Task: estimate the scalar-relativistic LDA result for an isolated pair of neutral N and Si atoms (lowest electronic state found, relative to the separate atoms) (remark: not checked against measurements).
Answer: interaction potential at an internuclear distance of 0.4 Å 501.9 eV, interaction potential at an internuclear distance of 0.45 Å 361.8 eV, interaction potential at an internuclear distance of 0.5 Å 266.9 eV, interaction potential at an internuclear distance of 0.6 Å 155.0 eV, interaction potential at an internuclear distance of 0.7 Å 96.78 eV and interaction potential at an internuclear distance of 0.8 Å 62.17 eV

Q: What does harmonic transition-state theory on rev-vdW-DF2 give for Ir–hfac bond cleavage on Ir(111) (Ir(hfac)(CO)* → Ir(CO)* + hfac*) (hfac: hexafluoroacetylacetonate) (remark: this method missed its lab check on barriers; DFT didn't follow the whole path)?
A: The log10 k_f(200 °C) in s⁻¹ is 5.7, the log10 k_f(300 °C) in s⁻¹ is 6.9, the log10 k_f(400 °C) in s⁻¹ is 7.8 and the log10 of the reverse rate constant in s⁻¹ at 300 °C, per site at unit coverages is 8.9.

Task: estimate the DFT (r2SCAN) result for a fluorine–lithium defect pair (FO–LiZn) in wurtzite ZnO (P6₃mc) (charge 0, atom: F with 3 Zn at 2.11 to 2.14 Å and 1 Li at 2.12 Å, part of the defect).
Answer: QTAIM atomic charge of F in the ground state -0.81 e

Q: What does DFT (r2SCAN) give for an In atom (bonded to 5 O; to 4 O without the defect; 3.38 Å from the defect) at interstitial H (charge +1; as a hydroxyl; nearest metals Ga at 2.3 Å, Ga at 2.6 Å, In at 2.7 Å, Ga at 2.9 Å and Ga at 3.1 Å) in a-InGaZnO₄ at a low density of 4.75 g/cm³ (remark: such values missed their lab check, which had only other elements; a learned potential made the glass; includes a lasting rearrangement of the glass)?
A: The ¹¹⁵In nuclear quadrupole coupling constant (C_Q) is -158 MHz and the EFG asymmetry parameter η is 0.45.

Q: What does r2SCAN+rVV10 give for an N atom (in C12H34HfN4; bonded to 2 C and Hf; one of 2 alike) of reacted Hf(NEtMe)4 (turned into C12H34HfN4 (with H2 from the slab, on O)) on α-cristobalite SiO₂(101) surface with 4.9 single silanol groups per nm² (coverage 0.61 per nm²) (remark: other products may be lower)?
A: The minimum N–C bond length is 1.45 Å, the length of the longest nitrogen–carbon bond is 1.46 Å, the N–Hf bond length is 2.01 Å and the Δz above the uppermost heavy atom of the adsorbate-free surface is 2.5 Å.

Task: estimate the one-shot HSE06 on r2SCAN+rVV10 orbitals and geometries result for a freestanding (001)-oriented tetragonal HfO₂ (P42/nmc) thin film with a thickness of 6 cation layers (indexed on a 3.6 × 3.6 × 5.2 Å cell, with 2 × (O replaced by NH) on each face per 25 Å² cell) (remark: not checked against measurements; it may have no barrier to the lower form; sensitive to the arrangement of H; only metastable; the k-mesh can miss a band edge).
Answer: EA (bulk band edge, mean of both faces) 0.81 eV

Q: What does DFT (r2SCAN) give for vanadium (V, which isn't a vacancy) on Si's site next to interstitial H in 4H-SiC (P63mc) (4H polytype, charge 0, Cs symmetry, atom: the defect's H, with 1 C and 1 V as neighbours)?
A: The C-H-V angle is 127 degrees.

Task: estimate the detailed balance with unit sticking on rev-vdW-DF2 result for C₂H₆ on Rh(211) (remark: this method missed its lab check on binding energies).
Answer: log10(k_d/s⁻¹) for desorption at 200 °C 10.6, log10(k_d/s⁻¹) for desorption at 300 °C 11.2 and log10(k_d/s⁻¹) for desorption at 400 °C 11.6

Task: estimate the r2SCAN+rVV10 result for atomic Cl adsorbed on Si(100)-(2×1), with one OH and one H on each dimer, and every OH on the same side of the row (coverage 0.85 per nm²) (remark: a bond of the surface opens).
Answer: vacuum level shift ΔE_vac due to adsorption 0.08 eV and absolute value of the Hirshfeld magnetic moment on the adsorbate 0.07 Bohr magnetons

Q: What does PBEsol (partly with r2SCAN force constants) + T-matrix and Boltzmann transport give for a rhenium dopant on an aluminum site (ReAl) in 2H-AlN (charge +2, 2 unpaired electrons, no free-carrier scattering, averaged over directions) (remark: the same calculation in r2SCAN missed its lab check on dopants that give free carriers; the defect's scattering is probably a little low; leaves out scattering by the defect's spin or reorientation)?
A: The lattice thermal conductivity κ_L (300 K, 1e17 defects/cm³) is 309 W m-1 K-1, the phononic thermal conductivity at 300 K with 1 × 10¹⁸ defects per cubic centimeter is 288 W m-1 K-1, the lattice thermal conductivity κ_l (300 K, 1e19 defects/cm³) is 215 W m-1 K-1, the phonon thermal conductivity at 300 K and a defect density of 1 × 10²⁰ cm⁻³ is 90.8 W m-1 K-1 and the κ_lat(300 K) at a defect concentration of 1×10²¹ cm⁻³ is 21.7 W m-1 K-1.

Task: estimate the r2SCAN-D4//ωB97X-D3(BJ) result for the gas-phase dissociative ionization e⁻ + ZnEt(nPr) → ZnEt⁺ + nPr + 2 e⁻ (remark: not checked against measurements).
Answer: thermochemical reaction threshold ΔE(0 K) 9.70 eV

Q: What does LAK on r2SCAN geometries give for an O atom (bonded to 3 In; 3.70 Å from the defect) at an O vacancy (charge 0; the missing O was bonded to 1 In and 2 Ga; nearest metals Ga at 2.0 Å, In at 2.0 Å, Ga at 2.7 Å, Ga at 3.2 Å and In at 3.5 Å) in amorphous In-Ga mixed oxide with a molar In-to-Ga ratio of 3:1 (remark: such values missed their lab check; a learned potential made the glass)?
A: The C_Q(¹⁷O) is 5.48 MHz.

Task: estimate the PBEsol ΔSCF on r2SCAN geometries result for an O atom (bonded to 1 Al at 1.84 Å and 2 Hf at 2.02 to 2.15 Å; bonded to the added Al; 4.1 Å into the monoclinic HfO2(010) from the electrode's outer plane) at Al on Hf's site (3.3 Å into the monoclinic HfO2(010) from the electrode's outer plane) in a stack of TiN(001)/m-HfO₂(010)/TiN(001) stack with 3.7 extra O atoms per nm² (remark: atoms' shifts narrowly missed their lab check; one small model of the interface; the oxide's binding energies are probably too high).
Answer: BE(O 1s) from the Fermi level after calibration against a single measured line 530.58 eV

Task: estimate the DFT (r2SCAN) result for an In atom (bonded to 5 O and 1 H; to 6 O without the defect; 2.34 Å from the defect) at an O vacancy holding one H (charge +1; as H on metal; the missing O was bonded to 4 In; nearest metals In at 2.0 Å, In at 2.3 Å, In at 2.4 Å, In at 2.4 Å and In at 3.4 Å) in a-InGaZnO (In:Ga:Zn = 3:1:2) (remark: not checked against measurements; a learned potential made the glass; the structure isn't a minimum in HSE06; includes a lasting rearrangement of the glass; without the cell's charged background, about 0.2 eV higher per unit of positive charge; with the core hole its sign may differ).
Answer: initial-state In 1s core-level binding energy shift relative to the In average in the defect-free film 0.41 eV and In 1s binding energy shift without final-state effects, relative to the same atom in the absence of the defect 0.19 eV

Task: estimate the PBEsol on r2SCAN geometries result for the intrinsic stacking fault on (111) in indium arsenide (InAs) (F-43m) (under 2% tensile biaxial strain in the plane) (remark: not checked against measurements).
Answer: fault energy per unit area 38.8 mJ/m²

Q: What does ωB97M-V/C-PCM//B3LYP-D4 give for the aqueous cleavage of the Sb-O bond of Sb(OH)2-OSb(OH)2 (a cluster model of the native oxide of a III-V compound of Sb) by HF (3 further explicit waters, etchant at 1 mol/L, associative path) (remark: this method missed its lab check; in ωB97M-V/SMD it lies below a neighboring minimum, so is no barrier from that side)?
A: The Gibbs free energy of the first transition state (Sb-F bond formation and 2 H transfers) relative to the separated reactants at 25 °C is 25.0 kJ mol⁻¹.

Task: estimate the transition-state theory on rev-vdW-DF2//r2SCAN+rVV10 result for the reaction O-H* + Mo(NtBu)2(NMe2)2 → O-Mo(NtBu)2(NMe2)* + HNMe2 (Mo(NtBu)2(NMe2)2 = bis(tert-butylimido)bis(dimethylamido)molybdenum) at a full inhibitor layer of bis(dimethylamino)dimethylsilane (bound by SiMe2(NMe2)2 + H* → SiC4H12N* + C2H7N; 1.8 per nm²) on a-Al₂O₃ slab with 7.2 surface OH per nm² (1.11 nm² cell, gas at 10 Pa) (remark: not checked against measurements; an unconfirmed saddle; crowded by its periodic images; one patch of a glass that a learned potential made; the separated products may be too high; the slab has a lower form; with estimated vibrations).
Answer: base-10 logarithm of the per-site net rate in s⁻¹ at 150 °C, assuming no competing reactions -16.0, base-10 logarithm of the per-site net rate in s⁻¹ at 250 °C, assuming no competing reactions -14.2 and base-10 logarithm of the per-site net rate in s⁻¹ at 350 °C, assuming no competing reactions -12.9

Q: What does B3LYP-D4/C-PCM give for the intermediate in the aqueous cleavage of the Si-O bond of Si(OH)3-OH by HF2⁻ (no further explicit waters, etchant at 1 mol/L, associative path; at this point: adduct)?
A: The distance between the central Si and the leaving O is 1.682 Å, the Si–F bond distance (new bond) is 1.753 Å and the ∠(new ligand–central atom–leaving group) is 91 degrees.

Task: estimate the DD-PBE0 on r2SCAN geometries result for Cu_i in amorphous TiO₂ (charge +2, mean over cells) (remark: not checked against measurements; a learned potential made the glass; a lower path may be missing).
Answer: energy barrier to migrate 10 Å from the most stable site 1.89 eV

Task: estimate the RPBE ΔSCF on r2SCAN+rVV10 geometries result for an O atom (bonded to C) of intact adsorbed CO on Ru(0001), with a full layer of H in fcc hollows (coverage 0.99 per nm²).
Answer: O 1s core-electron binding energy (CEBE) from E_F on a scale anchored to one measured line 532.32 eV

Q: What does PBEsol on HSE06 geometries give for an arsenic dopant on a silicon site (AsSi) in beta-Si₃N₄ (P6₃/m) (charge -2, spin 1/2, about C1 symmetry, nucleus: N with 2 Si at 1.71 Å and 1 As at 1.91 Å, 1.91 Å from the atom with the most spin) (remark: this charge is never the stable one)?
A: The isotropic part of the nitrogen-14 hyperfine tensor is 0.50 MHz, the b(¹⁴N) in A∥ = a + 2b is 2.36 MHz, the ¹⁴N NQCC is -2.76 MHz and the net unpaired spin inside the atomic Voronoi polyhedron is 0.052 electrons.

Q: What does ωB97M-V//ωB97X-D3(BJ) give for the gas-phase dissociation Mg(NH2)(NEt2)⁻ → Mg(NEt2)⁻ + NH2 (remark: not checked against measurements)?
A: The 0 K dissociation energy is 2.64 eV.

Task: estimate the hybrid DFT (HSE06) result for Ru on Ba's site in tetragonal BaTiO3 (P4mm) (remark: the perfect host is probably unstable at 0 K; less sure for a partly filled d or f shell; the host's gap is unsure).
Answer: (0/−1) defect level above the top of the valence band 2.82 eV and (0/−1) defect level below the bottom of the conduction band 0.55 eV

Task: estimate the scalar-relativistic LDA result for an isolated pair of neutral K and Zr atoms (lowest electronic state found, head-on collision, by centre-of-mass energy) (remark: not checked against measurements).
Answer: closest-approach distance at 1 eV 2.088 Å, closest-approach distance at 3 eV 1.898 Å, closest-approach distance at 10 eV 1.640 Å, closest-approach distance at 30 eV 1.371 Å, closest-approach distance at 100 eV 1.064 Å and closest-approach distance at 300 eV 0.810 Å

Q: What does PBEsol + harmonic transition-state theory on rescaled r2SCAN geometries and vibrations give for carbon hopping between interstitial positions in intermetallic CuAl₂ (I4/mcm) (in the fastest direction, along [001], under 1 bar each of CH4 and H2, as if the solution stayed dilute and no compound formed) (remark: not checked against measurements)?
A: The log10 permeability in atoms/(m·s) at 100 °C is -12.3, the log10 permeability in atoms/(m·s) at 400 °C is 5.7 and the log10 permeability in atoms/(m·s) at 800 °C is 14.3.

Task: estimate the PBE0-D3(BJ) result for the gas-phase reaction Ru(EtCp)(dmpd) + HF → Ru(dmpd)F + EtCpH (dmpd: 2,4-dimethylpentadienyl).
Answer: magnitude of the imaginary frequency at the transition state 904 cm⁻¹, transition-state F-H bond length (bond being broken) 1.209 Å, transition-state Ru-C bond length (bond being broken) 2.972 Å, C···H separation in the TS structure for the nascent bond 1.312 Å and Ru···F separation in the TS structure for the nascent bond 2.154 Å

Task: estimate the optB88-vdW//rev-vdW-DF2 result for the Si₃H₈* → SiH₃SiHSiH₃* + H* step on the Ni-terminated δ-Ni₂Si(100) slab (axes b < a < c) (remark: the same calculation in rev-vdW-DF2 missed its lab check; the barrier may be too low, as DFT didn't follow the whole path; it probably has a faster way to split).
Answer: transition-state energy referenced to the vapor-phase reactant -2.74 eV

Task: estimate the transition-state theory on optB88-vdW//r2SCAN+rVV10 result for tetrakis(dimethylamido)hafnium adsorbed on a full inhibitor layer of 3-hexyne (bound by hexyne → C6H9* + ½ H2; 3.3 per nm²), less one molecule per cell, on bare Mo(110) surface (1.54 nm² cell, gas at 10 Pa) (remark: not checked against measurements; with estimated vibrations).
Answer: base-10 logarithm of the equilibrium fractional coverage of the intact adsorbate at 250 °C, without reactions -6.1

Q: What does r2SCAN+rVV10 give for polar o-HfO₂ with 6.25% of the cations replaced by Sr, placed by filling adjacent cation planes normal to its b axis in turn, and 3.12% of the O sites vacant for compensation (stress-free, Hf30Sr2O62 cell, uniform polarization reversal through the tetragonal structure) (remark: the tetragonal structure is no minimum here, so the path may pass by others)?
A: The mean anion displacement between the two polarization states, relative to the cations is 0.484 Å and the path-averaged effective charge of an anion is -1.95 e.

Q: What does PBEsol on rescaled r2SCAN geometries give for the Cl-F pair (Cl on Cu's site and F on Cu's site) in Cu (Fm-3m) (108-site supercell) (remark: not checked against measurements; the two sharing one site, which wasn't tried, may be lower; only an order of magnitude, with no vibrational entropy)?
A: The log10 of the equilibrium association constant K = [XY]/([X][Y]) in dilute solution at 100 °C (pair and free-solute concentrations per host atom) is 9.4 and the log10 of the equilibrium association constant K = [XY]/([X][Y]) in dilute solution at 400 °C (pair and free-solute concentrations per host atom) is 5.1.

Q: What does DFT (r2SCAN) give for hydrogen interstitial (H_i) in a-In-Ga-Zn-O with In:Ga:Zn = 4:2:3 (168-atom sample no. 2, Fermi level at the conduction band minimum, against ½H2) (remark: a learned potential made the glass; not checked against measurements)?
A: The site-minimum formation energy, charge +1 is -1.53 eV and the energy of formation at the most favourable site (charge -1, only the hydride included at -1) is 0.66 eV.

Q: What does DFT (PBEsol) give for A15 Mo₃Sn (remark: not checked against measurements)?
A: The squared Drude plasma energy is 28.0 eV².